Computed values

formula	case	method	remark	result
orthorhombic Hf0.5Zr0.5O2(100) on amorphous SiO2	Hf atom (bonded to 6 O at 2.04 to 2.21 Å; 2.1 Å from the defect's centre; 4.0 Å into the orthorhombic Hf0.5Zr0.5O2 from the interface) at an O vacancy (charge 0; 4.5 Å into the orthorhombic Hf0.5Zr0.5O2 from the interface) in a stack	PBEsol ΔSCF on HSE06 geometries	atoms' shifts narrowly missed their lab check; one small model of the interface; the alloy is an ordered stand-in; the frozen core made Hf's shifts 21% too large in test molecules	EB(Hf 4f, with defect) − EB(Hf 4f, same atom without defect) -0.46 eV; initial-state component of the Hf 4f CLS vs. the same atom in the defect-free cell -0.06 eV; core-hole screening contribution to the Hf 4f shift with respect to the same atom in the absence of the defect -0.40 eV
hafnon (HfSiO4)	vacant oxygen site complexed with substitutional titanium on the hafnium site, charge +2, atom: Hf with 7 O at 2.06 to 2.35 Å, 2.4 Å from the defect	HSE06 ΔSCF on r2SCAN geometries	such values missed their lab check, which had only other elements; the frozen core may make Hf's shifts 10 to 20% too large	Hf 4f core-level shift (CLS) referenced to the ideal bulk crystal 0.77 eV